DFT results

formula; system; functional; remark; result
V_N–O pair near the SiO₂/GaN(11̄00) heterointerface; z = 0.5 Å into GaN, with z = 0 at interface 1; r2SCAN; "one site in one model; includes a wider rearrangement of the stack; the carrier is trapped on other atoms nearby; not checked against measurements"; "binding energy (positive if bound) relative to a free O atom (charge 0 before and after) 7.33 eV; binding energy (positive if bound) relative to a free O atom (Fermi level at the CBM of GaN) 7.53 eV"
Ga dangling bond (backed by three N) after O addition, near the interface of Si₃N₄ on the polar faces of Al₀.₂₅Ga₀.₇₅N; in the Al₀.₂₅Ga₀.₇₅N layer, 0.6 Å from its metal-polar (0001) boundary with Si₃N₄ (interface 1); r2SCAN; "one site in one model; the site was built around H, so may be tight; a lower structure may be missing; the passivant also bonds to other atoms; not checked against measurements"; "binding energy (positive if bound) relative to a free O atom (Fermi level at the VBM of Al0.25Ga0.75N) 3.34 eV; binding energy (positive if bound) relative to a free O atom (Fermi level at mid-gap of Al0.25Ga0.75N) 6.24 eV"
N vacancy with added O near the Si₃N₄/Si(001) interface; in the amorphous Si₃N₄, 2.1 Å away from interface 1; HSE06; "one site in one model; a lower state of another sort isn't counted; not checked against measurements"; "binding energy (positive if bound) relative to a free O atom (charge +1 before and after) 8.51 eV; binding energy (positive if bound) relative to a free O atom (Fermi level at the VBM of Si) 8.51 eV"
a Si dangling bond (backed by three Si) with added O near the interface of nitrided SiO2 on Si(001); 1.4 Å into the Si from interface 1; r2SCAN; "one site in one model; the site was built around H, so may be tight; a lower structure may be missing; the passivant also bonds to other atoms; the defect moves or rebonds away from this site; not checked against measurements"; binding energy (positive if bound) relative to a free O atom (charge 0 before and after) 4.92 eV